Computed values

Task: estimate the r2SCAN + one-dimensional multiphonon theory with HSE06 coupling result for Cd_Ga–V_Ga in α-GaN (total spin moment of 2 μB in the -2 charge state and 1 μB in the -3 charge state) (remark: the pair isn't bound at some charges; from an extrapolated curve; other routes probably dominate; such values missed their lab check badly, and real capture can be far faster).
Answer: direct multiphonon capture cross-section at 300 K (hole capture at charge -3) 1.3e-22 cm²

Q: What does LAK on r2SCAN geometries give for an O atom (bonded to 3 Ga; 3.14 Å from the defect) at an O vacancy holding one H (charge +1; as H on metal; the missing O was bonded to 3 Ga; nearest metals Ga at 2.0 Å, Ga at 2.0 Å, Ga at 2.2 Å, Ga at 3.1 Å and Ga at 3.3 Å) in amorphous-phase Ga2O3 (remark: such values missed their lab check; a learned potential made the glass; the sign means little, as η is near 1)?
A: The quadrupole coupling C_Q of ¹⁷O is -4.46 MHz.

Task: estimate the DD-PBE0 on HSE06 geometries result for O on N's site next to Zn on Al's site in wurtzite AlN (P63mc) (charge +1, spin 1/2, about Cs symmetry, nucleus: O with 3 Al at 1.88 to 1.91 Å and 1 Zn at 2.15 Å, part of the defect, 3.34 Å from the atom with the most spin).
Answer: isotropic ¹⁷O hyperfine coupling a 2.88 MHz, axial ¹⁷O hyperfine coupling b (A∥ = a + 2b) -0.69 MHz, quadrupole coupling eQVzz/h of ¹⁷O 0.78 MHz and net spin on the atom (in its Voronoi cell) 0.000 electrons

Task: estimate the DD-RSH-CAM result for an Er_Hf center in Hf1 O2 (Pca21, No. 29) (remark: this method missed its lab check; 4f levels left out).
Answer: transition level above valence band (+1/-1) 1.45 eV and transition level below conduction band (+1/-1) 5.67 eV

Q: What does HSE06-D3(BJ)//r2SCAN+rVV10 with a CCSD(T) cluster correction give for the etch step (*O)SiF3 + CHF3(g) → *OCHF2 + SiF4(g) (CHF3 breaking the last Si-O back bond; once the site has reacted with 2 HF) on amorphous SiO2 with 4.1 OH per nm² (at the Si that starts bonded to F at 1.56, F at 1.57, F at 1.57 and O at 1.60 Å, whose 1.60 Å bond breaks, 1.45 nm² cell) (remark: r2SCAN+rVV10 missed its lab check on barriers; one patch of a glass that a learned potential made; one site of one small amorphous model; the saddle may be that of another motion; the surface is metastable, as it has a lower form)?
A: The activation barrier (from the adsorbed state) is 2.28 eV, the transition-state energy (relative to the separated reactants) is 2.03 eV, the reverse barrier (from the adsorbed products) is 2.13 eV and the overall barrier (largest rise from any state to a later one, desorption included) is 2.28 eV.

Task: estimate the RPBE//rev-vdW-DF2 result for Al(CH3)3 on Me-amd-precovered Al/Sc-terminated Al3Sc(111) (2.5 Me-amd/nm²) (2.03 nm² cell, Me-amd: N,N'-dimethylacetamidinate) (remark: the same calculation in rev-vdW-DF2 missed its lab check on clean surfaces; the layer rearranges into a higher form than its reference, and a lower one may exist).
Answer: adsorption energy (negative if bound) 0.40 eV

Task: estimate the HSE result for O vacancy near the amorphous La2O3/amorphous HfO2 interface (2.3 Å into a-La2O3 from interface 1, 4 La neighbors, E_F = E_VBM(a-La2O3), O2 molecule reference) (remark: one site in one model; includes a wider rearrangement of the stack; a lower structure may be missing; not checked against measurements).
Answer: formation energy (charge +2) -1.68 eV

Task: estimate the TASK on r2SCAN+rVV10 geometries result for a shorted capacitor of tetragonal (P4mm) BaTiO3 (001) on SrO-ended SrRuO3(001) and under TiN(001) (17 cation planes thick, ending in TiO2, cubic perovskite SrRuO3 and rock-salt TiN strained to fit the film, abrupt single-domain model, polarized away from the top interface, reached by spontaneous reversal from the opposite polarity) (remark: not checked against measurements; the top electrode is strained by up to 6.1%; sensitive to spin; carriers spilled into the film in r2SCAN+rVV10, so barriers and fields reflect a pinned band edge, not the interface).
Answer: out-of-plane electric field in the film (negative if it opposes the polarization) 0.4 MV/cm

Task: estimate the r²SCAN result for Au diffusing by the vacancy mechanism in Mo1 N1 (Pnma, No. 62) (replacing molybdenum, paired with a molybdenum vacancy, with b < c < a) (remark: not checked against measurements; the perfect host can distort, which makes this less sure; a structure wasn't relaxed in its final electronic state).
Answer: solute-vacancy binding energy (positive if they attract) 1.26 eV

Q: What does PBEsol on HSE06 geometries give for a Si dangling bond (backed by two O and one Si) with P in place of the Si (charge 0; 1.5 Å into the amorphous SiO2 from the interface; nearest its centre are P at 0.0 Å, O at 1.6 Å and O at 1.6 Å) in a stack of SiO2/strained-Si0.75Ge0.25(110) (in-plane lattice constant of Si) (remark: atoms' shifts narrowly missed their lab check; one small model of the interface)?
A: The initial-state O 1s binding-energy shift caused by the defect (mean over 2 atoms 1.6 Å from the defect's centre) is 0.49 eV, the initial-state Si 2p binding-energy shift caused by the defect (one atom 2.3 Å from the defect's centre) is 0.13 eV, the initial-state Si 2p binding-energy shift caused by the defect (mean over 2 atoms 3.1 Å from the defect's centre) is 0.19 eV, the initial-state O 1s binding-energy shift caused by the defect (mean over 2 atoms 3.5 Å from the defect's centre) is -0.01 eV, the initial-state Si 2p binding-energy shift caused by the defect (mean over 2 atoms 3.6 Å from the defect's centre) is 0.01 eV and the initial-state O 1s binding-energy shift caused by the defect (one atom 3.7 Å from the defect's centre, the lower in value of 2 sorts there) is 0.00 eV.

Task: estimate the GGA-PBEsol result for randomly placed interstitial N atoms in Co (P63/mmc) (12.0 per 100 lattice sites, begun with parallel moments).
Answer: root-mean-square displacement of the atoms from their lattice sites 0.09 Å, largest principal strain against the perfect crystal at equal volume (in any cell, uncertain by up to 2 points) 0.4 % and mean number of Co neighbors of an interstitial 6

Task: estimate the ωB97X-D3(BJ) result for the gas-phase protolysis SiH3N(CH3)2 + CH3CH(CH3)OH → SiH2(N(CH3)2)(OCH(CH3)2) + H2.
Answer: activation entropy at 298 K and 1 bar (from separated reactants, singlet path) -189.5 J/(mol K) and zero-point contribution to the activation enthalpy (from separated reactants, singlet path) -3.5 kJ/mol

Q: What does a mean-field microkinetic model on RPBE//rev-vdW-DF2 (worse than guessing on published processes) give for thermal ALD of Ti5Si3 on Si/Ti-terminated Ti5Si3(0001) from Ti(CH3)2Cp2, then Si2Cl6, then H2 (doses: 10 Pa for 2 s then 100 Pa for 10 s then 100 Pa for 10 s, with 5 s purges) (remark: this model missed its lab check; the model has no sink for the precursor's carbon, so any that stays limits growth; some by-products' volatility is assumed; saturation is unsure, as dense layers rebuild the surface; no growth of Ti5Si3; that may be false, as this functional puts deposition too far uphill)?
A: The net Si growth per cycle (100 °C) is 0.00 atoms/nm², the net Ti growth per cycle (100 °C) is 0.00 atoms/nm², the net Si growth per cycle (200 °C) is 0.00 atoms/nm², the net Ti growth per cycle (200 °C) is 0.00 atoms/nm², the net Si growth per cycle (300 °C) is 0.019 atoms/nm² and the net Ti growth per cycle (300 °C) is -0.014 atoms/nm².

Task: estimate the PBEsol on HSE06 geometries result for Al_Zr–W_Hf in Hf1 O4 Zr1 (Pc, No. 7) (polar orthorhombic phase, Hf and Zr in alternate (001) planes, charge -1, spin 1, about C1 symmetry, nucleus: Zr with 7 O at 2.04 to 2.28 Å, 3.46 Å from the atom with the most spin).
Answer: net spin on the atom (in its Voronoi cell) 0.010 electrons

Q: What does r²SCAN give for an O atom (bonded to 2 In and 2 Ga; to 2 In and 1 Ga without the defect; 2.79 Å from the defect) at an O vacancy holding one H (charge -1; as H on metal; the missing O was bonded to 1 In and 2 Ga; nearest metals Ga at 1.7 Å, Ga at 1.9 Å, In at 2.2 Å, In at 3.2 Å and Ga at 3.5 Å) in amorphous In-Ga oxide (In:Ga = 1:2) (remark: not checked against measurements; a learned potential made the glass; the structure isn't a minimum in HSE06; metals trap two of the electrons, and in HSE06 such forms are almost never as stable as charge +1; without the cell's charged background, about 0.2 eV higher per unit of positive charge; with the core hole its sign may differ)?
A: The initial-state O 1s binding-energy shift (relative to its element's mean in the defect-free film) is -0.33 eV and the initial-state O 1s binding-energy shift (relative to the same atom without the defect) is 0.27 eV.

Task: estimate the r2SCAN+rVV10 on r2SCAN geometries result for the recoil ejection of SiF from the surface of Si(100)-(2×1), with one OH and one H on each dimer, and every OH on the same side of the row, then modified (OH replaced by F: 3.4 per nm²) (kick along the outward normal to the group SiF as a whole, which has 3 Si-Si bonds to the surface and whose Si lies 1.51 Å below the highest atom, 1.18 nm² cell at 0 K) (remark: the same calculation in r2SCAN missed its lab check on differences between elements' cohesive energies).
Answer: frozen-atom removal energy (to take neutral SiF far away with every atom frozen) 6.57 eV

Task: estimate the r2SCAN+rVV10 result for the etch step (*Ge)3GeBr + Cl2(g) → (*Ge)2GeBrCl + *GeCl (Cl2 breaking the Ge-Ge back bond) on Ge(111) capped by a monolayer of Br, one on each topmost Ge (1.25 nm² supercell) (remark: not checked against measurements; other bonds change too).
Answer: reaction energy (from the separated reactants to the product) -0.14 eV

Task: estimate the result of a mean-field microkinetic model on RPBE//rev-vdW-DF2 (worse than guessing on published processes) for CoSi2-on-CoSi2(110) thermal ALD (Co/Si-terminated starting surface, CoH(PF3)4 pulse, then SiH4 pulse, then H2 pulse) (doses: 10 Pa for 2 s then 100 Pa for 10 s then 100 Pa for 10 s, with 5 s purges) (remark: this model missed its lab check; growth from the precursor alone may be false; some by-products' volatility is assumed; no growth of CoSi2; that may be false, as this functional puts deposition too far uphill; not yet steady).
Answer: net Co growth per cycle (100 °C) 0.00 atoms/nm² and net Si growth per cycle (100 °C) 0.0060 atoms/nm²

Q: What does r2SCAN molecular dynamics give for the recoil ejection of Ta from the surface of bare Ta(100) (kick along the outward normal to the Ta atom, which has 9 Ta-Ta bonds to the surface and is outermost, 0.87 nm² cell at 0 K, one trajectory after a recoil of 9.841 eV)?
A: The magnetic moment within the Ta's atomic spheres (at 185.53 fs) is 2.18 μB, the magnetic moment within the Ta's atomic spheres (at 233.53 fs) is 2.15 μB and the magnetic moment within the Ta's atomic spheres (at 293.53 fs) is 2.77 μB.

Q: What does r²SCAN give for an O atom (bonded to 3 In and 1 Ga; 2.67 Å from the defect) at an O vacancy holding one H (charge -1; as H on metal; the missing O was bonded to 4 In; nearest metals In at 2.2 Å, In at 2.3 Å, In at 2.5 Å, In at 2.6 Å and Ga at 3.5 Å) in a-In–Ga–Zn–O with cation ratio In:Ga:Zn = 3:1:1 (remark: such values missed their lab check; a learned potential made the glass; it may ionize in a larger cell; metals trap two of the electrons, and in HSE06 such forms are almost never as stable as charge +1; the sign means little, as η is near 1)?
A: The quadrupole coupling C_Q of ¹⁷O is 3.42 MHz and the field-gradient asymmetry η is 1.

Task: estimate the HISS result for a W_i center in alpha-Al2O3 (R-3c, No. 167) (total spin moment of 2 μB in the +2 charge state and 1 μB in the +1 charge state) (remark: such values missed their lab check).
Answer: relaxation energy (charge +2, from the geometry of charge +1) 1.16 eV, Huang Rhys factor (charge +2, from the geometry of charge +1) 13, effective phonon energy (charge +2, along the +2/+1 configuration coordinate) 79 meV, relaxation energy (charge +1, from the geometry of charge +2) 1.15 eV, Huang Rhys factor (charge +1, from the geometry of charge +2) 13 and effective phonon energy (charge +1, along the +2/+1 configuration coordinate) 78 meV

Task: estimate the ωB97M-V/SMD//B3LYP-D4 result for the intermediate in the aqueous cleavage of the In-N bond of In(NH2)2(NH3)-NHIn(NH2)2(NH3) (a cluster model of InN) by HF (3 further explicit waters, etchant at 1 mol/L, a path on which the metal first binds the new group; at this point: with the bond whole and a new group other than water on the metal).
Answer: In-N Wiberg bond order (bond to the leaving group) 0.41, intrinsic atomic orbital charge on the central In 1.47 e and intrinsic atomic orbital charge on the leaving N -1.01 e

Task: estimate the harmonic transition-state theory on optB88-vdW//rev-vdW-DF2 result for cyclo[CH(O)CHCHCH2CHCH]* → cyclo[CH(O)CHCHCHCHCH]* + H* on Rh(100) (remark: the same calculation in rev-vdW-DF2 missed its lab check on barriers).
Answer: log10 of the forward rate constant in s⁻¹ (200 °C) 8.8, log10 of the forward rate constant in s⁻¹ (300 °C) 9.6, log10 of the forward rate constant in s⁻¹ (400 °C) 10.2 and log10 of the backward rate constant in s⁻¹ (300 °C, per site at unit coverages) 4.5

Q: What does HSE06 (partly with r2SCAN force constants) + T-matrix and Boltzmann transport give for interstitial H in zinc-blende AlP (F-43m) (charge -1, no free-carrier scattering, 1e20 defects/cm³) (remark: the same calculation in r2SCAN missed its lab check on dopants that give free carriers; the defect's scattering is probably a little low; rough, as an atom is too loosely held to be harmonic)?
A: The mean phonon-defect scattering rate from the force-constant change alone (1 THz) is 0.74 ns⁻¹, the mean phonon-defect scattering rate from the force-constant change alone (1.5 THz) is 160 ns⁻¹, the mean phonon-defect scattering rate from the force-constant change alone (2 THz) is 250 ns⁻¹, the mean phonon-defect scattering rate from the force-constant change alone (3 THz) is 45 ns⁻¹, the mean phonon-defect scattering rate from the force-constant change alone (4 THz) is 84 ns⁻¹ and the mean phonon-defect scattering rate from the force-constant change alone (6 THz) is 42 ns⁻¹.